At the DFT-r2SCAN level, Cs2KMoBr3F3 (Fmm2) shows a calculated E_g of 1.91 eV.
According to DFT-PBEsol, BeCd3SeTe3 (R3m) has a minimum optical phonon frequency ω_min at the Γ point (imaginary modes negative) of 23.16 cm⁻¹.
According to DFT-r2SCAN, RuNiCu (P3m1) has a minimum optical phonon frequency ω_min at the Γ point (imaginary modes negative) of 111.4 cm⁻¹.
According to DFT (LDA), Cd3ZnS3Te (Pm) ((010)-plane biaxial strain: -0.5%) has a cell volume per atom of 24.9 Å^3/atom.
At the rVV10 level, ReMoS3Te (P3m1) (pressure: 3 GPa) shows a minimum optical phonon frequency ω_min at the Γ point (imaginary modes negative) of 31.04 cm⁻¹.
According to DFT-r2SCAN, CsO4I (F-43m) has a minimum optical phonon frequency ω_min at the Γ point (imaginary modes negative) of -77.29 cm⁻¹.
At the DFT-r2SCAN level, CaAlIn (I4/mmm) shows a ρλ along the c-axis of 24.77 10⁻¹⁶ Ω m².
At the DFT-PBEsol level, Pb2MgSSe2 (Imm2) (+1.5% uniaxial strain parallel to [100]) (remark: doubtful) shows a ⟨ε_∞⟩ of 13.72 and a directionally averaged long-wavelength refractive index of 3.704.
At the DFT-PBEsol level, Cu2HgSiSe3S (Cm) shows a cell volume per atom of 21.2 Å^3/atom.
According to AK13, SrCd2O3 (Immm) (using the SrZn2O3 cell parameters) has a calculated E_g of 1.10 eV.
According to DFT-r2SCAN, In2Ga3AlSb6 (P3m1) has a ΔE_f of -0.21 eV/atom.
At the DFT (LDA) level, In6NP4As (R3) shows a cell volume per atom of 23.4 Å^3/atom.